* am-InGaZnO₄, O atom (bonded to 1 In, 1 Ga and 1 Zn; 3.98 Å from the defect) at interstitial H (charge -1; as H on metal; nearest metals Zn at 1.7 Å, Zn at 1.7 Å, Ga at 2.2 Å, In at 2.8 Å and In at 3.0 Å): LAK on r2SCAN geometries (remark: such values missed their lab check; a learned potential made the glass; usually not the lowest form at this charge) oxygen-17 quadrupolar coupling C_Q 4.41 MHz